Calculated properties

Within r2SCAN+U, monoclinic MnP2O7 [P21, monoclinic] is found to have a manganese phonon band centre of 348 cm-1, a phosphorus phonon band centre of 632 cm-1 and an oxygen phonon band centre of 535 cm-1.

Hole carriers in triclinic As2Te2S [P-1, triclinic] was studied in r2SCAN + SOC (remark: The undoped crystal's own electrons and holes change the coefficient by 10 μV/K or more up to 10¹⁹ per cm³ at 600 K and up to 10²⁰ at 900 K, and the second set's often at heavier doping and lower temperature too. Those values, of which some even have their sign reversed, hang on the gap, and on giving electrons and holes the same relaxation time. r2SCAN usually makes a gap too narrow. HSE06 gives these bands a gap of 0.74 eV), where its Seebeck coefficient at 600 K and a carrier concentration of 1e+18 cm⁻³ equals -72 μV K⁻¹, its Seebeck coefficient at 600 K and a carrier concentration of 1e+19 cm⁻³ equals 370 μV K⁻¹, its Seebeck coefficient at 600 K and a carrier concentration of 1e+20 cm⁻³ equals 222 μV K⁻¹ and its Seebeck coefficient at 600 K and a carrier concentration of 1e+21 cm⁻³ equals 78 μV K⁻¹.

Within HSE06, YAlTe2 [Pm] is found to have a high-frequency dielectric constant of 21.8, a real part of the refractive index of 4.67, a birefringence of 2.114, a sub-bandgap reflectance of 0.419 and an αel of 22.1 Å³ per formula unit.

Within r2SCAN+U, orthorhombic Na2CaVO(PO4)2 [Pnma, orthorhombic] (T/K = 600) is found to have a κ_lat (a axis) of 1.6 W/mK, a lattice thermal conductivity κl in the b direction of 1.9 W/mK and a lattice thermal conductivity along the c axis of 1.4 W/mK.